{"compound": "HfTiNbSi6", "space_group": "Imm2, No. 44", "system": "(110) facet, slab thickness = 6.9 Å", "method": "hybrid DFT (HSE06)", "electronic density of states near the Fermi level (within about 0.2 eV) [states/eV per atom]": 0.369}
{"compound": "InSb2Se", "space_group": "R3m, No. 160", "system": "nanosheet, 1-layer", "method": "r2SCAN+D3(BJ)", "electronic density of states near the Fermi level (within about 0.2 eV) [states/eV per atom]": 0.573}
{"compound": "NiCu", "space_group": "R-3m", "system": "(10-11) surface, 8.5 Å film", "method": "DFT (r2SCAN)", "electronic density of states near the Fermi level (within about 0.2 eV) [states/eV per atom]": 0.743, "spin polarization near EF [%]": -56.23, "maximum site-projected spin moment [μ_B]": 0.852}
{"compound": "BaSrPdGa", "space_group": "R3m", "system": "(11-20) surface, 8.9 Å film", "method": "DFT (PBEsol)", "electronic density of states near the Fermi level (within about 0.2 eV) [states/eV per atom]": 0.872}
{"compound": "CrNi5", "space_group": "P-62m, No. 189", "system": "(10-10) facet, slab thickness = 3.7 Å", "method": "DFT (r2SCAN)", "electronic density of states near the Fermi level (within about 0.2 eV) [states/eV per atom]": 0.871, "spin polarization near EF [%]": -43.25, "maximum site-projected spin moment [μ_B]": 2.765}
{"compound": "Hf2ZnN", "system": "(11-20) film, about 10 Å thick (on the ordered crystal's own axes), with Cd for the outermost Zn", "method": "DFT (PBEsol)", "electronic density of states near the Fermi level (within about 0.2 eV) [states/eV per atom]": 0.486}
{"compound": "HfAu5Zn4", "space_group": "P4/mmm, No. 123", "system": "(110) facet, slab thickness = 4.4 Å", "method": "DFT (PBEsol)", "electronic density of states near the Fermi level (within about 0.2 eV) [states/eV per atom]": 0.577}
{"compound": "Sc5Al3", "space_group": "I4/mmm, No. 139", "system": "(100) facet, slab thickness = 6.5 Å", "method": "r2SCAN+rVV10", "electronic density of states near the Fermi level (within about 0.2 eV) [states/eV per atom]": 1.389}
{"compound": "BaRh2In5", "space_group": "Immm", "system": "(010) surface, 19.5 Å film", "method": "DFT (LDA)", "electronic density of states near the Fermi level (within about 0.2 eV) [states/eV per atom]": 0.544}
{"compound": "MgHf2C", "space_group": "R3m, No. 160", "system": "(11-20) facet, slab thickness = 6.5 Å", "method": "HISS", "electronic density of states near the Fermi level (within about 0.2 eV) [states/eV per atom]": 0.492}
{"compound": "BaRh2B2", "space_group": "I4/mmm, No. 139", "system": "(101) facet, slab thickness = 3.7 Å", "method": "DFT (PBEsol)", "remark": "doubtful", "electronic density of states near the Fermi level (within about 0.2 eV) [states/eV per atom]": 0.644}
{"compound": "Zr4Zn3Al", "space_group": "P4/mmm, No. 123", "method": "optPBE-vdW", "electronic density of states near the Fermi level (within about 0.2 eV) [states/eV per atom]": 0.701}
{"compound": "Ca2MgIn6", "system": "film with its surfaces parallel to the (10-10) planes, around 11 Å in thickness, indices relative to the ordered structure's axes", "method": "hybrid DFT (HSE06)", "electronic density of states near the Fermi level (within about 0.2 eV) [states/eV per atom]": 0.319}
{"compound": "Cu6Zn5Al", "space_group": "Cmmm", "system": "(010) surface, 6.3 Å film", "method": "DFT (PBEsol)", "remark": "doubtful", "electronic density of states near the Fermi level (within about 0.2 eV) [states/eV per atom]": 0.508}
{"compound": "Fe4Zn3", "system": "(001) film, about 10 Å thick ({100} on the underlying cubic axes), with In for the outermost Zn", "method": "hybrid DFT (HSE06)", "electronic density of states near the Fermi level (within about 0.2 eV) [states/eV per atom]": 0.381, "spin polarization near EF [%]": -19.70, "maximum site-projected spin moment [μ_B]": 3.009}
{"compound": "SrY2S3", "space_group": "P-3m1, No. 164", "system": "(11-20) facet, slab thickness = 4.0 Å", "method": "DFT (PBEsol)", "electronic density of states near the Fermi level (within about 0.2 eV) [states/eV per atom]": 0.565}
{"compound": "Au5Ag4", "space_group": "I4/mmm", "system": "(100) surface, 17.3 Å film", "method": "r2SCAN+D4", "remark": "doubtful", "electronic density of states near the Fermi level (within about 0.2 eV) [states/eV per atom]": 0.313}
{"compound": "Zr3TaS8", "space_group": "R-3m", "system": "sheet, 1 layer", "method": "r2SCAN+D3(BJ)-ATM", "electronic density of states near the Fermi level (within about 0.2 eV) [states/eV per atom]": 0.405}
{"compound": "Mn2Fe2Co", "space_group": "Fmmm, No. 69", "system": "(010) facet, slab thickness = 7.9 Å", "method": "WC", "electronic density of states near the Fermi level (within about 0.2 eV) [states/eV per atom]": 1.562, "spin polarization near EF [%]": 14.02, "maximum site-projected spin moment [μ_B]": 2.873}
{"compound": "CuZrP2", "space_group": "P4/nmm, No. 129", "system": "(100) facet, slab thickness = 5.3 Å", "method": "MS-B86bl", "electronic density of states near the Fermi level (within about 0.2 eV) [states/eV per atom]": 0.497}
{"compound": "Zr2Ni4GaSb", "space_group": "P-3m1, No. 164", "system": "(10-10) facet, slab thickness = 7.1 Å", "method": "DFT (r2SCAN)", "electronic density of states near the Fermi level (within about 0.2 eV) [states/eV per atom]": 0.745}
{"compound": "Pd3Cu", "system": "film with its surfaces parallel to the (0001) planes, around 9 angstroms thick, outermost copper swapped out for gold", "method": "DFT (PBEsol)", "electronic density of states near the Fermi level (within about 0.2 eV) [states/eV per atom]": 1.272}
{"compound": "Sr2PdAg", "space_group": "Fm-3m, No. 225", "system": "(110) facet, slab thickness = 13.2 Å", "method": "mTASK", "remark": "doubtful", "electronic density of states near the Fermi level (within about 0.2 eV) [states/eV per atom]": 0.555}
{"compound": "Ta3Mo", "space_group": "Imma, No. 74", "system": "(110) facet, slab thickness = 7.9 Å", "method": "r2SCAN+SOC", "electronic density of states near the Fermi level (within about 0.2 eV) [states/eV per atom]": 1.063}